DFT results

| crystal | space group | case | theory | remark | result | measured |
|---|---|---|---|---|---|---|
| LuScV<sub>2</sub>O<sub>8</sub> | I-4 | - | LAK | doubtful: it includes the strain energy of another functional's geometry | formation enthalpy -3.25 eV/atom | - |
| Ba2AgGa3 | Fmmm | - | DFT (LDA) | - | electronic DOS in a window of about ±0.4 eV centered on the Fermi energy 0.713 states/eV per atom | - |
| TaAl2 | Pnma | Zr substituting for Ta, 1 in 8 | SevenNet-0 (machine-learned potential) | - | energy of substitution -0.44 eV | - |
| zinc-blende AlN | - | - | DFT-PBEsol | - | calculated max. energy gap near E<sub>F</sub> 3.175 eV; calculated energy separation between the highest filled and lowest empty states 3.175 eV | band gap = 5.34 eV (zincblende) |